| Compound | Space group | Theory | Result |
|---|---|---|---|
| MnRhZn2 | Fm-3m | r²SCAN | largest on-site spin moment (sphere-integrated) 3.83 μB |
| ScMn2Ge2 | I4/mmm | r²SCAN | largest on-site spin moment (sphere-integrated) 3.29 μB |
| K5OsO6 | C2/m | r²SCAN | largest on-site spin moment (sphere-integrated) 0.40 μB |
| YMn3Al4O12 | Im-3 | r2SCAN+U | largest on-site spin moment (sphere-integrated) 3.37 μB |
| Mg13Mn | C2/m | r²SCAN | largest on-site spin moment (sphere-integrated) 3.93 μB |
| Ti9GaAl2 | P4/mmm | r²SCAN | largest on-site spin moment (sphere-integrated) 0.45 μB; average spin splitting within 1 eV below the valence band maximum 0.023 eV; average spin splitting within 1 eV above the conduction band minimum 0.021 eV; maximal spin polarization P of the charge current 9 %; relative energy of the lowest-lying non-altermagnetic spin structure (lowest altermagnet taken as zero) -4.2 meV per magnetic atom |
| Ba5Fe3F19 | I4/m | r2SCAN+U | largest on-site spin moment (sphere-integrated) 4.07 μB; average spin splitting within 1 eV below the valence band maximum 0.005 eV; average spin splitting within 1 eV above the conduction band minimum 0.00 eV; relative energy of the lowest-lying non-altermagnetic spin structure (lowest altermagnet taken as zero) 0.0 meV per magnetic atom |
| Ba3ZnRuIrO9 | P-3m1 | r²SCAN | largest on-site spin moment (sphere-integrated) 1.40 μB |
| CoRu3Ir12 | P4/mmm | r²SCAN | largest on-site spin moment (sphere-integrated) 2.03 μB |
| SrPbMnBr6 | P-31c | r2SCAN+U+rVV10 | largest on-site spin moment (sphere-integrated) 4.56 μB |
| Hf3Fe2 | P4/mmm | r²SCAN | largest on-site spin moment (sphere-integrated) 1.26 μB |
| TiTa3Nb6 | P21/m | r²SCAN | largest on-site spin moment (sphere-integrated) 0.42 μB |